Simulation summary

GGA-PBEsol predicts that ordered Sn0.25Ge0.25Si0.5O2 (space group Imm2) (-2% isotropic strain within the (001) plane) has a volume of 9.1 Å³/atom.
GGA-PBEsol gives chromium(III) fluoride (CrF3) (space group R-3c) (alternating spin-up and spin-down (10-10) planes) a volume of 11.6 Å³/atom.